DFT results

Calculations on SnZnAg2S4 (space group P2) with r2SCAN meta-GGA yield a calculated density of 4.707 g/cc, a mean nearest-neighbour distance of 2.374 Å, an a of 5.606 Å, a b-axis length of 11.39 Å, a cell length c of 5.839 Å and a lattice angle β of the conventional cell of 92.22 deg. In experiments on SnZnAg2S4 (pirquitasite, I-4), the density is 4.822 g/cm³ (calculated from X-ray cell, X-ray diffraction).
With DFT (PBEsol), we obtain for Pb3CdS4 (space group R-3m) a heat of formation of -0.55 eV atom⁻¹.
Calculations on As3Se3O (space group P6_3/m) with OFR2 (remark: doubtful: it includes the strain energy of another functional's geometry) yield a heat of formation of -0.20 eV atom⁻¹.
Calculations on Ni3SrB (space group Imma) with MACE-MPA-0 (machine-learned potential) yield an average volume per atom of 15.2 Å3/atom.
Calculations on Sc6S2Se2Te5 (space group C2/m) (at 1 GPa) with rev-vdW-DF2 yield an average volume per atom of 26.0 Å3/atom.
Calculations on Cu4Mg2CaSr (space group P4/mmm) (uniaxial strain ∥ [100]: +2%, transverse dimensions constant) with DFT (PBEsol) yield a density of electronic states g(E) within roughly 0.4 eV on either side of the Fermi level of 0.427 states/eV per atom, an energy difference ΔE with respect to the unstrained lattice of 1.384 meV atom⁻¹ and a σ_uniaxial (tensile > 0) of 1.397 GPa.
Calculations on NbLiSe3 (space group R-3) with DFT (PBEsol) yield a K0 of 32 GPa.
With DFT (PBEsol), we obtain for CuCa2F8 (space group C2/m) (+2% biaxial strain parallel to (010)) a computed bandgap of 0.00 eV.